| Formula | Space group | System | Functional | Remark | Computed energy band gap [eV] | measured |
|---|---|---|---|---|---|---|
| Sb2Se2Te | - | 2D slab, in-plane strain: +1.5%, biaxial | HSE06+D3(BJ) | - | 1.0 | - |
| CdI2-type MgBr2 | P-3m1 | +1% biaxial strain in the (0001) plane, other dimensions held | WC | - | 4.1 | unstrained MgBr2 (P-3m1): band gap = 8.2 eV |
| ordered Hf0.75Zr0.25Se2 | P-42m, #111 | - | HSE06@PBE | - | 1.2 | - |
| silicon(IV) oxide | P6222, #180 | at p = 5 GPa | rev-vdW-DF2 | - | 5.5 | SiO2 (phase not stated) at ambient pressure: band gap = 9.2 eV |
| AlB7As8 | P-6m2, #187 | - | vdW-DF-cx | - | 0.0 | - |
| HfSSe | P3m1, #156 | P3m1-type order, 25% pairs of dissimilar atoms | LDA | doubtful: the gap is so narrow that the bands may be crossed or inverted | 0.1 | - |
| rhombohedral neodymium oxide fluoride | - | biaxially strained by -4.5% in the (0001) plane | LDA | - | 0.0 | - |
| Ir2PtNiSi4 | Amm2 | -3.6% biaxial strain in the (010) plane | r2SCAN+rVV10 | - | 0.0 | - |
| AlBNP | P-6m2 | - | HSE06 | - | 0.5 | - |
| Sb3InSe2Te4 | - | 2D slab | PBE | - | 0.5 | - |
| Al4AsSb2P | Pm | - | PBE | - | 0.3 | - |
| Ti3C2Ge | P63/mmc | +0.8% biaxial strain in the (0001) plane | PBEsol | - | 0.0 | unstrained Ti3C2Ge (MAX phase, P63/mmc): band gap = 0 eV (a metal, no gap) |